Cl_O defect in amorphous InGaZnO₄ with a low mass density of 5.24 g cm⁻³, O site, originally CN = 4 with r(O–Ga) = 1.86, 1.90 Å and r(O–Zn) = 2.03, 2.27 Å, EC − EF = 0, w.r.t. ½Cl₂ and ½O₂ / DD-PBE0 (remark: a learned potential made the glass; not checked against measurements; one site in one model; it settled at another place or with other bonds; includes a lasting rearrangement of the glass) / formation energy in charge state +1 2.10 eV
cubic Ir (Fm3̄m), cleavage fracture on a (111) plane decorated with Ta_Ir substitutional defects, Γ_Ta = 3.91 nm⁻² (1 per 4 primitive 2D cells), cell charge q = 0, cleaved between atomic planes spaced by 2.22 Å / r2SCAN+rVV10 on r2SCAN geometries (remark: the same calculation in r2SCAN missed its lab check) / change in relaxed work of separation per Ta atom (bulk-to-surface segregation energy, negative if embrittling) 0.32 eV / relative change in relaxed work of separation with respect to the pure crystal 3.4 %
hexagonal VN (P6̄m2), cadmium replacing nitrogen / DFT-r2SCAN (remark: not checked against measurements; a structure wasn't relaxed in its final electronic state) / Cd impurity formation energy, referenced to bulk Cd and N₂ 13.22 eV
cubic CdS (F4̄3m), potassium replacing cadmium / DFT-r2SCAN / no. of unpaired e⁻ (charge +1) 0.0 / no. of unpaired e⁻ (charge 0) 1 / no. of unpaired e⁻ (charge -1) 0.0
heterobilayer with HfSe₂ on top of polar CuBiP₂Se₆, √3×√3-on-1×1 heterostructure, rotation angle θ = 30°, misfit strain in the polar layer, which is polarized away from the HfSe₂ on its Cu-free side / rev-vdW-DF2 (remark: not checked against measurements; sensitive to the choice of valence shells) / interlayer adhesion energy 18.91 meV Å⁻² / interlayer separation measured between the facing planes of atoms 3.120 Å
OH-terminated α-Al₂O₃(0001) with a bridging-OH coverage of 15.3 per nm², reaction O-H* + SbCl3 → O-SbCl2* + HCl (first ligand exchange), in-plane supercell area 1.37 nm² / transition-state theory on r2SCAN+rVV10 (remark: this method missed its lab check on barriers; a higher saddle may lie on the way) / log10 r (r in s⁻¹ per free site), from the gas phase at 1 Torr and 200 °C 2.3 / log10 r (r in s⁻¹ per free site), from the gas phase at 1 Torr and 300 °C 2.1 / log10 r (r in s⁻¹ per free site), from the gas phase at 1 Torr and 400 °C 2.0 / base-10 logarithm of the rate constant (s⁻¹) at 100 °C, with the adsorbed state as the initial state 2.5 / base-10 logarithm of the rate constant (s⁻¹) at 200 °C, with the adsorbed state as the initial state 4.6 / base-10 logarithm of the rate constant (s⁻¹) at 300 °C, with the adsorbed state as the initial state 6.1
isolated H adatom on Nb(110) / r2SCAN+rVV10 / shortest interatomic distance to Nb at the equilibrium adsorption site (lowest in energy) 2.03 Å / adatom height at the lowest-energy site, relative to the outermost atom of the clean surface 1.08 Å / Bader charge in the ground-state adsorption site -0.61 e / absolute Hirshfeld spin moment of the adatom at its most stable site 0.00 Bohr magnetons
a bilayer of HfSSe (S-Hf-Se from the bottom) with its upper layer shifted 5/6 of the cell's long diagonal from AbC CbA stacking, sites lettered from the bottom, anions in capitals, AbC AcB is at 1/3 / r2SCAN+rVV10 (remark: not checked against measurements) / energy difference relative to the AbC AcB stacking configuration 36.89 meV per unit cell / interlayer separation measured between the facing planes of atoms 3.441 Å / ΔV (top vacuum − bottom vacuum) -118.5 mV
N substituting for O near the a-HfO₂/a-InGaZn₄O₇ interface, mixed Ga/In/Zn coordination (1/1/2), 6.5 Å inside a-InGaZn₄O₇ from interface 2 / DFT-r2SCAN (remark: one site in one model; includes a wider rearrangement of the stack; not converged with the cell's size; an unsure charge correction; the same calculation in HSE06 missed its lab check) / effective Hubbard correlation energy U of the defect at charge +4 -0.49 eV / effective Hubbard correlation energy U of the defect at charge +3 0.09 eV / effective Hubbard correlation energy U of the defect at charge +2 0.27 eV
gas-phase conversion of Ti(NH₂)Br₃ to Ti(NH₂)₂Br₂ via protonolysis by NH₃ with release of HBr / PW6B95-D3(BJ)//ωB97X-D3(BJ) (remark: the same calculation in ωB97M-V missed its lab check on transition metals' reaction enthalpies) / ΔHr(T = 298 K) 70.7 kJ/mol
o-HfO₂ (Pca2₁), yttrium-vacancy pair (Y_Hf–v_O), charge 0, spin 1/2, on the O site with 3 Hf at a mean 2.10 Å, about C1 symmetry, nucleus: Hf with 6 O at 2.02 to 2.22 Å, 3.57 Å from the atom with the most spin / PBEsol on HSE06 geometries (remark: the electron may be partly the host's own) / atomic spin population (Voronoi partitioning) 0.160 electrons
monoclinic Ga₂O₃, silicon at an interstitial site, charge state +4, free-carrier scattering neglected, defect concentration 1 × 10²⁰ cm⁻³, directionally averaged / r2SCAN + T-matrix and Boltzmann transport (remark: this method missed its lab check on dopants that give free carriers; the defect's scattering is probably a little low; rough, as a distortion around the defect is nearly unstable) / phononic thermal conductivity kph at 200 K 12.4 W m-1 K-1 / phononic thermal conductivity kph at 400 K 7.74 W m-1 K-1 / phononic thermal conductivity kph at 600 K 5.82 W m-1 K-1
InAlP2 (P-4m2) with Se on 1.56% of the P sites (3.4×10²⁰ cm⁻³), ordered alloy, periodic array of neutral dopants, at the undoped r2SCAN lattice, no spin-orbit coupling / DFT-r2SCAN (remark: the same calculation in HSE06 missed its lab check; the sampled k-points may miss some valleys) / optical effective mass for the same electron doping modelled by a uniform neutralising background instead of dopants 0.427 mₑ / Drude plasma frequency of the pristine host with the same electron concentration and a uniform compensating background 1.05 eV
Al₂O₃/GaN(0001) interface, N atom (bonded to 3 Ga at 1.84 to 1.85 Å; 2.1 Å from the defect's centre; 6.2 Å into the GaN from the interface at the N face (000-1) of GaN) at a Ga vacancy (charge -3; 6.1 Å into the GaN from the interface at the Ga face (0001) of GaN) in a stack / r2SCAN ΔSCF on HSE06 geometries (remark: atoms' shifts narrowly missed their lab check; one small model of the interface; the glass has partly ordered) / shift in the nitrogen 1s core-electron binding energy from its mean inside the pristine GaN -2.51 eV
Al–P bond cleavage in Al(OH)₂(H₂O)-PH₂ (a cluster model of AlP) by HBr in aqueous solution, route starting with metal binding of the new group, in 1 M pre-associated etchant with 3 extra explicit solvent waters / ωB97M-V/SMD//B3LYP-D4 (remark: this method missed its lab check; includes the metal's uptake of water; the metal may hold too few waters) / ΔG of the reactant complex vs. separated reactants (25 °C) -20.0 kJ/mol / free energy ΔG at 25 °C of the first activated complex, for transfer of H, taking the separated reactants as zero 20.7 kJ/mol / Gibbs free energy of Int-1 referenced to reactants at infinite separation, bond whole, no new group besides water on the metal, T = 25 °C -84.3 kJ/mol / ΔG of TS2 vs. separated reactants (Al–Br formation, 25 °C) -43.6 kJ/mol / ΔG of the second intermediate vs. separated reactants (bond intact, new ligand other than H2O on the metal, 25 °C) -57.7 kJ/mol / relative Gibbs energy of the post-reaction complex (25 °C, separated reactants as zero) -86.4 kJ/mol
(101) surface of α-cristobalite SiO₂ with a single-silanol density of 4.9 nm⁻², Ge atom (in C6H18Cl2GeSbSi2; bonded to 2 Cl and Sb, and to O of the surface) of the adsorbed product of the step O-GeCl3* + Sb(SiMe3)3 → O-GeCl2(Sb(SiMe3)2)* + SiMe3Cl (earlier: GeCl4 binds at O-H and loses Cl as HCl), adsorption density 0.61 nm⁻² / r2SCAN+rVV10 (remark: the product may have lower forms) / minimum Ge–Cl bond length 2.18 Å / length of the longest germanium–chlorine bond 2.20 Å / bonded Ge–Sb distance 2.59 Å / Ge–O bond length to the surface 1.78 Å / perpendicular height above the outermost heavy atom of the adsorbate-free substrate 1.3 Å
zinc blende AlN with Li on 16.7% of the cation sites and Ta on 16.7% of the cation sites, stress-free, one quasi-random Al32Li8Ta8N48 cell / r2SCAN+rVV10 (remark: not checked against measurements) / ΔE relative to wurtzite 45.9 meV per formula unit
a single Zn adatom on Ti(0001) / r2SCAN+rVV10 (remark: this method missed its lab check on metal adatoms) / energy of adsorption from the free atom (negative for stable adsorption) -1.707 eV
aqueous 1:1 reaction between [Ge(C₆H₄O₂)(OH)₄]²⁻ and neutral C₆H₆O₂ yielding [Ge(C₆H₄O₂)₂(OH)₂]²⁻ with loss of 2 H₂O, ligand, in any protonation state: catecholate / r2SCAN-D4/SMD//B3LYP-D4 with no outer waters (remark: not checked against measurements, and ωB97M-V/SMD's mean absolute error on binding constants is 9.3 log units) / base-10 logarithm of the equilibrium constant at 25 °C 11.2
initial complex formed by InF₃ and Si₂Cl₆ en route to In(SiCl₃)F₂ and SiCl₃F via gas-phase silylation, 2S+1 = 1 / ωB97M-V//ωB97X-D3(BJ) (remark: not checked against measurements) / relative enthalpy ΔH at 298 K (isolated reactants taken as zero) -56.6 kJ/mol
amorphous 1:1:2 indium-gallium-zinc oxide, In atom (neighbours O at 2.07, 2.11, 2.19 and 2.26 Å; H at 1.80 and 2.44 Å; nearest metal Zn at 3.07 Å; 1.8 Å from the defect) at an O vacancy holding two H (charge 0; as two H on metals; the missing O was bonded to 1 In, 1 Ga and 2 Zn; nearest metals In at 2.1 Å, Zn at 2.1 Å, Zn at 2.1 Å, Ga at 2.5 Å and Zn at 3.4 Å) / HSE06 on r2SCAN geometries (remark: such values missed their lab check, which had only other elements; a learned potential made the glass) / ¹¹⁵In NMR quadrupolar coupling parameter C_Q -252 MHz / asymmetry ηQ of the quadrupole coupling tensor 0.27
bare TiN(100), ordered monolayer of the alcohol C4H10O (R-OH → RO* + ½ H2, R = butyl), 4.48 molecules per nm², 2 per cell / BEEF-vdW on rev-vdW-DF2 geometries (remark: this kind of calculation missed its lab check; such changes were mostly too negative) / work function difference (coated minus uncoated) 0.41 eV
H diffusion toward the bulk at the Pd(111) surface, initial state: most stable surface site, final state: most stable subsurface site down to 2.15 Å, moving atom: the most weakly adsorbed of 6 H per cell (10.1 nm⁻²), others remain adsorbed / rev-vdW-DF2 (remark: not checked against measurements) / ZPE-uncorrected overall barrier 0.45 eV / zero-point energy correction to the barrier 0.01 eV / attempt frequency ν0 (T = 300 °C) 9.1e+12 s⁻¹
bimolecular gas-phase exchange Ga(C₂H₅)₂F + Zn(C₂H₅)₂ → Ga(C₂H₅)₃ + Zn(C₂H₅)F / collision-limit rate theory on PBE0-D3(BJ)//ωB97X-D3(BJ) (remark: not checked against measurements; no saddle was found, and the real rate may be far lower) / upper bound on log10(k∞/cm³ molecule⁻¹ s⁻¹) at 100 °C -11.9 / upper bound on log10(k∞/cm³ molecule⁻¹ s⁻¹) at 200 °C -11.5 / upper bound on log10(k∞/cm³ molecule⁻¹ s⁻¹) at 300 °C -11.2 / upper bound on log10(k∞/cm³ molecule⁻¹ s⁻¹) at 400 °C -11.0
the reaction ZrHCpCl2* → ZrCpCl2* + H* on Al-terminated D023-ZrAl3(110) / rev-vdW-DF2 (remark: this method puts whole depositions too far uphill) / reaction energy with each species adsorbed separately 0.18 eV
gas-phase dissociative ionization e⁻ + La(NH2)(NMe2)2 → La(NMe2)2 + NH2⁺ + 2 e⁻ / PBE0-D3(BJ)//ωB97X-D3(BJ) (remark: not checked against measurements) / thermochemical threshold Eth(0 K) 14.94 eV
[Ge(C₇H₄O₃)(OH)₃]- in aqueous media, trigonal bipyramidal, singlet, ligand bound by 1 carboxyl O and 1 phenolic O; ligand, in any protonation state: salicylate / ωB97M-V/SMD//B3LYP-D4 with no outer waters / Wiberg bond index between Ge and the ligand's phenolic O 0.60 / Wiberg bond order between germanium and the coordinated carboxyl oxygen 0.46 / lowest Ge–OH WBI 0.64 / largest Wiberg index between germanium and any coordinated OH⁻ 0.72
C on Ga's site with added H near the interface of Al2O3 on cation-terminated In0.5Ga0.5As(001), 2.9 Å into In₀.₅Ga₀.₅As from interface 1 (cation-terminated top (001) face of In₀.₅Ga₀.₅As, in contact with Al₂O₃) / HISS (remark: one site in one model; a metastable level in HSE06; the defect moves or rebonds away from this site; the same calculation in HSE06 missed its lab check) / +2/+1 trap level above the In₀.₅Ga₀.₅As valence band edge 0.75 eV
thermal ALD of NiSi on Ni/Si-terminated NiSi(010) (axes b < a < c) from Ni(EtCp)2, then Si2Cl6, then H2, doses: 10 Pa for 2 s then 100 Pa for 10 s then 100 Pa for 10 s, with 5 s purges / a mean-field microkinetic model on optB88-vdW//rev-vdW-DF2 (worse than guessing on published processes) (remark: this model missed its lab check; growth from the precursor alone may be false; the model has no sink for the precursor's carbon, so any that stays limits growth; no growth of NiSi; that may be false, as this functional puts deposition too far uphill) / net Ni deposition per ALD cycle at 100 °C 0.040 atoms/nm² / net Si deposition per ALD cycle at 100 °C 0.020 atoms/nm²
thermal ALD of MoSi2 on Si-terminated hexagonal MoSi2(10-11) from MoF5, then SiHCl3, then H2, doses: 10 Pa for 2 s then 100 Pa for 10 s then 100 Pa for 10 s, with 5 s purges / a mean-field microkinetic model on rev-vdW-DF2 (worse than guessing on published processes) (remark: this model missed its lab check; saturation is unsure, as dense layers rebuild the surface; self-limited growth, off the film's composition) / net Mo deposition per ALD cycle at 300 °C 0.73 atoms/nm² / net Si deposition per ALD cycle at 300 °C 0.010 atoms/nm² / net Mo deposition per ALD cycle at 400 °C 2.2 atoms/nm² / net Si deposition per ALD cycle at 400 °C 0.11 atoms/nm²
gas-phase protolysis MoO2(acac)2 + (CH3)3CNH2 → MoO2((CH3)3CNH)(acac) + Hacac, Hacac: acetylacetone (enol), acac: acetylacetonate / ωB97M-V//ωB97X-D3(BJ) (remark: this method missed its lab check on transition metals' reaction enthalpies) / ΔHr(T = 298 K) 60.3 kJ/mol / ΔrG(100 °C, 1 bar) 53.0 kJ/mol / ΔrG(200 °C, 1 bar) 51.4 kJ/mol / ΔrG(300 °C, 1 bar) 50.0 kJ/mol / ΔrG(400 °C, 1 bar) 48.6 kJ/mol
amorphous Ga-Zn oxide (Ga:Zn = 1:2), O atom (bonded to 2 Ga and 1 Zn; 3.69 Å from the defect) at interstitial H (charge -1; as a hydroxyl; nearest metals Ga at 2.3 Å, Ga at 2.5 Å, Ga at 2.5 Å, Zn at 3.0 Å and Zn at 3.5 Å) / HSE06 on r2SCAN geometries (remark: such values missed their lab check; a learned potential made the glass; metals trap two of the electrons, and in HSE06 such forms are almost never as stable as charge +1) / ¹⁷O C_Q 6.03 MHz